{"formula": "rhombohedral RbBrF₆ (rubidium hexafluorobromate(V))", "sg": "R3̄m", "case": "(112̄0) facet, 11.7 Å thin film", "xc": "HSE06", "mean NN distance [angstrom]": 1.997, "vertical distance between the film's topmost and bottommost nuclei [angstrom]": 10.61, "shortest interatomic distance [angstrom]": 1.818}
{"formula": "orthorhombic BiInS₃(001) surface", "sg": "Pnma", "case": "6.5 Å thin film", "xc": "HSE06", "mean NN distance [angstrom]": 2.529, "vertical distance between the film's topmost and bottommost nuclei [angstrom]": 5.404, "shortest interatomic distance [angstrom]": 2.506}
{"formula": "Ti2CuAl3", "sg": "P63/mmc", "case": "(10-10) surface, 4.4 Å film", "xc": "r2SCAN", "mean NN distance [angstrom]": 2.574, "vertical distance between the film's topmost and bottommost nuclei [angstrom]": 3.162, "shortest interatomic distance [angstrom]": 2.516}
{"formula": "tetragonal Cs₂GeCl₅Br(100) surface", "sg": "I4mm", "case": "3.7 Å thin film", "xc": "HSE06", "mean NN distance [angstrom]": 2.593, "vertical distance between the film's topmost and bottommost nuclei [angstrom]": 3.271, "shortest interatomic distance [angstrom]": 2.300}
{"formula": "TiPt₈", "case": "(100)-oriented film, thickness ≈ 8 Å, Rh substituted for the outermost Pt", "xc": "PBEsol", "mean NN distance [angstrom]": 2.615, "vertical height h between the lowest and highest atoms [angstrom]": 6.634, "shortest interatomic distance between a substituted site and the remainder of the film [angstrom]": 2.571}
{"formula": "monoclinic VSnS₂Se₂", "sg": "P2/m", "case": "free-standing 2D crystal, 1-layer", "xc": "rev-vdW-DF2", "mean NN distance [angstrom]": 2.474, "vertical height h between the lowest and highest atoms [angstrom]": 3.275, "cell parameter a [angstrom]": 3.445, "lattice constant b [angstrom]": 6.465}
{"formula": "Ti5NbZn6", "sg": "Immm", "case": "(001) surface, 17.8 Å film", "xc": "PBEsol", "mean NN distance [angstrom]": 2.717, "vertical distance between the film's topmost and bottommost nuclei [angstrom]": 15.80, "shortest interatomic distance [angstrom]": 2.694}
{"formula": "hexagonal Hf₆PtSe₂(101̄0) surface", "sg": "P6̄2m", "case": "19.2 Å thin film", "xc": "r2SCAN", "mean NN distance [angstrom]": 2.750, "vertical distance between the film's topmost and bottommost nuclei [angstrom]": 17.70, "shortest interatomic distance [angstrom]": 2.606}
{"formula": "orthorhombic ScTi₂N₃(010) surface", "sg": "Immm", "case": "6.4 Å thin film", "xc": "r2SCAN", "mean NN distance [angstrom]": 2.097, "vertical distance between the film's topmost and bottommost nuclei [angstrom]": 4.426, "shortest interatomic distance [angstrom]": 2.006}
{"formula": "AuZn2Ga", "sg": "P4/mmm", "case": "(110) surface, 9.8 Å film", "xc": "r2SCAN", "mean NN distance [angstrom]": 2.576, "vertical distance between the film's topmost and bottommost nuclei [angstrom]": 7.710, "shortest interatomic distance [angstrom]": 2.548}
{"formula": "monoclinic Mn₂TiSe₄(010) surface", "sg": "Cm", "case": "7.0 Å thin film", "xc": "r2SCAN", "mean NN distance [angstrom]": 2.480, "vertical distance between the film's topmost and bottommost nuclei [angstrom]": 7.029, "shortest interatomic distance [angstrom]": 2.399}
{"formula": "cubic RuRhAlSi(110) surface", "sg": "F4̄3m", "case": "10.4 Å thin film", "xc": "r2SCAN", "mean NN distance [angstrom]": 2.485, "vertical distance between the film's topmost and bottommost nuclei [angstrom]": 8.677, "shortest interatomic distance [angstrom]": 2.419}